{"formula": "trigonal GaZn2Au2Y", "sg": "P-3m1", "xc": "r2SCAN", "shortest Au–Zn distance [Å]": 2.59, "shortest Zn–Ga distance [Å]": 2.92, "shortest Y–Au distance [Å]": 3.08}
{"formula": "Tl2GeIBrCl2", "sg": "I4mm", "xc": "r2SCAN+rVV10 shifted to the HSE06 gap", "refractive index in the long-wavelength limit": 2.44, "electronic dielectric constant": 5.96, "index of refraction n for 589 nm light": 2.81, "optical birefringence (λ → ∞)": 0.027, "birefringence at 589 nm": 0.198, "direct optical absorption onset E_onset at 1 μm⁻¹ [eV]": 1.95}
{"formula": "orthorhombic Zn5Ba", "sg": "Cmcm", "xc": "r2SCAN", "density of electronic states at εF [per eV per atom]": 0.37}
{"formula": "tetragonal garnet CaGeO3", "xc": "r2SCAN", "C16 [GPa]": 14.5}
{"formula": "Au2TeS", "sg": "Cm", "xc": "r2SCAN+rVV10", "average volume of gold atoms by Bader partitioning [Å^3]": 24.0, "average volume of tellurium atoms by Bader partitioning [Å^3]": 27.0, "average volume of sulfur atoms by Bader partitioning [Å^3]": 21.5}
{"formula": "monoclinic RhEuSr2O6", "sg": "P2_1/c", "xc": "r2SCAN", "Eu atomic magnetic moment μ(Eu) [μ_B]": 5.92, "Rh atomic magnetic moment μ(Rh) [μ_B]": -0.92}
{"formula": "orthorhombic LaSbO2Se", "sg": "Cmcm", "xc": "r2SCAN", "ΔE_hull [meV/atom]": 47, "cohesive energy [eV/atom]": 5.19, "crystal density [g/cc]": 6.69, "SOC-corrected formation energy [eV/atom]": -2.243}
{"formula": "tetragonal SnFeCaF6", "sg": "P4_2nm", "xc": "r2SCAN+U", "Weiss temperature [K]": -0.35}